PBEsol+DMFT predicts that PdNi₇ (P4/mmm, #123) has a largest persistent d-electron local moment in the paramagnet of 0.400 Bohr magnetons and a largest instantaneous d-shell magnetic moment of 1.050 Bohr magnetons.

PBEsol+DMFT gives MAX-phase niobium gallium carbide a largest persistent d-electron local moment in the paramagnet of 0.060 Bohr magnetons, a largest instantaneous d-shell magnetic moment of 1.696 Bohr magnetons and a mass enhancement m*/m of 1.078.

PBEsol+DMFT gives the CrIr₃(3 1 1) surface (Pm3̄m, #221) (film thickness 3.4 Å) a largest persistent d-electron local moment in the paramagnet of 3.534 Bohr magnetons and a largest instantaneous d-shell magnetic moment of 3.775 Bohr magnetons.

PBEsol+DMFT predicts that Ir₄Pt₄Cu₃Ni₃ (P1, #1) has a largest persistent d-electron local moment in the paramagnet of 0.335 Bohr magnetons, a largest instantaneous d-shell magnetic moment of 1.051 Bohr magnetons and a mass enhancement m*/m of 1.278.

PBEsol+DMFT predicts that a scandium dopant on an iron site (Sc_Fe) (12-fold site) in ε-Fe₅Al₈ (site fraction 1/10) has a largest persistent d-electron local moment in the paramagnet of 1.383 Bohr magnetons and a largest instantaneous d-shell magnetic moment of 2.130 Bohr magnetons.

PBEsol+DMFT gives a nickel dopant on a platinum site (Ni_Pt) in L12 MnPt₃ (site fraction 1/24) a largest persistent d-electron local moment in the paramagnet of 3.870 Bohr magnetons and a largest instantaneous d-shell magnetic moment of 3.988 Bohr magnetons.

PBEsol+DMFT predicts that a palladium dopant on a cobalt site (Pd_Co) in L12-ordered CoPt₃ (site fraction 1/8) has a largest persistent d-electron local moment in the paramagnet of 1.814 Bohr magnetons and a largest instantaneous d-shell magnetic moment of 1.985 Bohr magnetons.

PBEsol+DMFT gives Cd substituting for Al (next to 8 Al, 2 Sc and 2 Ti) in ScTiAl6 (P4/mmm) (1 in 24) a largest persistent d-electron local moment in the paramagnet of 0.153 Bohr magnetons and a largest instantaneous d-shell magnetic moment of 1.664 Bohr magnetons.

PBEsol+DMFT gives MnFe3Ni4 (P2/m) a largest persistent d-electron local moment in the paramagnet of 2.839 Bohr magnetons and a largest instantaneous d-shell magnetic moment of 3.188 Bohr magnetons.

PBEsol+DMFT predicts that the (110) surface of FeCo2Pt (P4mm) (3.7 Å film) has a largest persistent d-electron local moment in the paramagnet of 2.739 Bohr magnetons and a largest instantaneous d-shell magnetic moment of 2.909 Bohr magnetons.

PBEsol+DMFT predicts that Ba₃ZrRu₂O₉ (P6₃/mmc, #194) has a largest persistent d-electron local moment in the paramagnet of 0.994 Bohr magnetons and a largest instantaneous d-shell magnetic moment of 1.693 Bohr magnetons.

PBEsol+DMFT predicts that FeOs₃In₁₂ (Amm2, #38) has a largest persistent d-electron local moment in the paramagnet of 0.126 Bohr magnetons and a largest instantaneous d-shell magnetic moment of 1.773 Bohr magnetons.

PBEsol+DMFT predicts that a neutral Cu-on-Cr antisite in Cu4CrSe4 (I-42m) (36-atom cell) has a largest persistent d-electron local moment in the paramagnet of 3.433 Bohr magnetons and a largest instantaneous d-shell magnetic moment of 3.719 Bohr magnetons.

PBEsol+DMFT gives Ga substituting for V in alpha-Sr2VO4 (I4/mmm) (1 in 5) a largest persistent d-electron local moment in the paramagnet of 0.574 Bohr magnetons and a largest instantaneous d-shell magnetic moment of 1.519 Bohr magnetons.

PBEsol+DMFT predicts that a phosphorus dopant on a sulfur site (P_S) (next to 1 Ta and 2 V) in Ta₂WVS₈ (Pmm2, #25) (site fraction 1/16) has a largest persistent d-electron local moment in the paramagnet of 0.692 Bohr magnetons and a largest instantaneous d-shell magnetic moment of 1.893 Bohr magnetons.

PBEsol+DMFT gives neutral interstitial oxygen (Oᵢ) in MnVP₂O₈F₂ (P1̄, #2) (28 atoms/cell) a largest persistent d-electron local moment in the paramagnet of 3.927 Bohr magnetons and a largest instantaneous d-shell magnetic moment of 4.007 Bohr magnetons.

PBEsol+DMFT gives ZrCoNiIn (F4̄3m, #216) a largest persistent d-electron local moment in the paramagnet of 0.763 Bohr magnetons, a largest instantaneous d-shell magnetic moment of 1.535 Bohr magnetons and a mass enhancement m*/m of 2.139.

PBEsol+DMFT predicts that a sulfur dopant on a silicon site (S_Si) (site 2 of 2) in iron disilicide (FeSi₂) (Cmce, #64) (site fraction 1/16) has a largest persistent d-electron local moment in the paramagnet of 0.297 Bohr magnetons and a largest instantaneous d-shell magnetic moment of 1.593 Bohr magnetons.

PBEsol+DMFT gives Nb2IrAl3 (P63/mmc) a largest persistent d-electron local moment in the paramagnet of 0.091 Bohr magnetons, a largest instantaneous d-shell magnetic moment of 1.746 Bohr magnetons and a mass enhancement m*/m of 1.082.

PBEsol+DMFT predicts that a silicon dopant on a carbon site (Si_C) in Mn₄AlC₂As (P6̄m2, #187) (site fraction 1/8) has a largest persistent d-electron local moment in the paramagnet of 1.608 Bohr magnetons and a largest instantaneous d-shell magnetic moment of 2.419 Bohr magnetons.

PBEsol+DMFT predicts that a carbon dopant on a silicon site (C_Si) in γ-nickel orthosilicate (site fraction 1/4) has a largest persistent d-electron local moment in the paramagnet of 1.875 Bohr magnetons and a largest instantaneous d-shell magnetic moment of 1.909 Bohr magnetons.

PBEsol+DMFT predicts that the Ni₅Cu(112̄0) surface (P6̄m2, #187) (film thickness 3.7 Å) has a largest persistent d-electron local moment in the paramagnet of 0.684 Bohr magnetons, a largest instantaneous d-shell magnetic moment of 1.038 Bohr magnetons and a mass enhancement m*/m of 3.576.

PBEsol+DMFT gives a gallium dopant on a niobium site (Ga_Nb) (site 3 of 3) in BaNb₇O₉ (P4/mmm, #123) (site fraction 1/14) a largest persistent d-electron local moment in the paramagnet of 0.115 Bohr magnetons and a largest instantaneous d-shell magnetic moment of 1.580 Bohr magnetons.

PBEsol+DMFT predicts that a vanadium dopant on a silicon site (site 5 of 5) in triclinic CaSi₂O₅ (site fraction 1/8) has a largest persistent d-electron local moment in the paramagnet of 1.050 Bohr magnetons and a largest instantaneous d-shell magnetic moment of 1.601 Bohr magnetons.

PBEsol+DMFT predicts that a copper dopant on a cadmium site (Cu_Cd) (site 3 of 4) in MgCd₄Zn₃S₈ (Cm, #8) (dopant: Cu, 25%) has a largest persistent d-electron local moment in the paramagnet of 0.010 Bohr magnetons and a largest instantaneous d-shell magnetic moment of 0.244 Bohr magnetons.

PBEsol+DMFT gives the CrAl₈(0 0 1) surface (I4/mmm, #139) (film thickness 3.9 Å) a largest persistent d-electron local moment in the paramagnet of 3.962 Bohr magnetons and a largest instantaneous d-shell magnetic moment of 4.104 Bohr magnetons.

PBEsol+DMFT gives Mo substituting for Zr in MnFeZrSi2 (I-4m2) (1 in 5) a largest persistent d-electron local moment in the paramagnet of 2.678 Bohr magnetons and a largest instantaneous d-shell magnetic moment of 3.029 Bohr magnetons.

PBEsol+DMFT predicts that the (101) surface of TiBi2 (I4/mcm) (6.7 Å film) has a largest persistent d-electron local moment in the paramagnet of 0.359 Bohr magnetons, a largest instantaneous d-shell magnetic moment of 1.724 Bohr magnetons and a mass enhancement m*/m of 1.232.

PBEsol+DMFT gives VHf₃TaS₁₀ (P3m1, #156) a largest persistent d-electron local moment in the paramagnet of 1.169 Bohr magnetons and a largest instantaneous d-shell magnetic moment of 2.022 Bohr magnetons.

PBEsol+DMFT predicts that the ZrNiSi(0 0 1) surface (I4/mmm, #139) (film thickness 6.5 Å) has a largest persistent d-electron local moment in the paramagnet of 0.164 Bohr magnetons, a largest instantaneous d-shell magnetic moment of 1.019 Bohr magnetons and a mass enhancement m*/m of 1.175.

PBEsol+DMFT gives VAu₈ (I4/mmm, #139) (remark: not the ground state) a largest persistent d-electron local moment in the paramagnet of 3.215 Bohr magnetons and a largest instantaneous d-shell magnetic moment of 3.401 Bohr magnetons.

PBEsol+DMFT predicts that an iron dopant on a niobium site (Fe_Nb) (4-fold site) in Nb₃Si₂ (P4/mbm, #127) (dopant: Fe, 16.7%) has a largest persistent d-electron local moment in the paramagnet of 1.765 Bohr magnetons and a largest instantaneous d-shell magnetic moment of 2.307 Bohr magnetons.